Computed values

CsRbLiSb in P21/m; PBEsol; calculated band gap: 0.93 eV
Sr2Rh4NiSb3 in P-4m2; MACE-MPA-0 (machine-learned potential); bulk modulus: 88 GPa
C6H5FN2 in P-1; HSE06+D3; calculated smallest direct gap: 4.717 eV
NiPtIn3 in P2/m; PET-OMat-S (machine-learned potential); volume: 19.7 Å³/atom
PdAgSb4 in P4/mmm; SevenNet-l3i5 (machine-learned potential) (remark: without LO-TO splitting); highest zone-center phonon: 113 cm-1
NdCuSn3 in I4mm; MACE-MPA-0 (machine-learned potential) (remark: not the ground state); volume: 25.4 Å³/atom
Ga2Sc3N5 in I4/mmm, on the lattice of Ga2Al3N5; HSE06; calculated smallest direct gap: 0.965 eV
V3Cr3Ge2 in Pmm2; LDA; calculated band gap: 0.00 eV
CoIrSi in P63/mmc; PBEsol; density: 13.03 g/cm³; mean distance to the nearest neighbour: 2.392 Å; lattice constant a: 3.935 Å; lattice constant c: 5.307 Å; mean distance from the Ir site to its 14 nearest neighbours: 2.634 Å
AgNbS3 in P21/m; HSE06+D3(BJ); calculated band gap: 0.55 eV
C10H20MgO12 in P-1, at 0.5 GPa; rVV10 (remark: without LO-TO splitting); highest zone-center phonon: 3435 cm-1
PbB2ZrO6 in R-3, at 12 GPa; HSE06+BSE; binding energy of the lowest direct exciton: 0.531 eV; energy of the lowest bright exciton: 4.750 eV; refractive index at 589 nm with excitons: 2.183
Ag3Au3O4 in R-3m, +3.6% uniaxial strain along [0001]; TASK; density of states within about 0.2 eV of the Fermi level: 0.712 states/eV per atom
IrCu15 in P-6m2; r2SCAN; density of states within about 0.4 eV of the Fermi level: 0.406 states/eV per atom; shear modulus (Hill average): 52.69 GPa; Young's modulus (Hill average): 143.4 GPa; elastic constant C11: 245.3 GPa; elastic constant C12: 158.0 GPa; elastic constant C13: 112.4 GPa
MgPt4PdSb in P4/mmm, +1.5% biaxial strain in the (001) plane, other dimensions held; MACE-MPA-0 (machine-learned potential); energy relative to the unstrained cell: 7.889 meV/atom; mean in-plane stress, positive in tension: 4.685 GPa
HfVSn2S8 in P3m1, spins alternating (10-10) planes; HSE06+D3(BJ); volume: 20.5 Å³/atom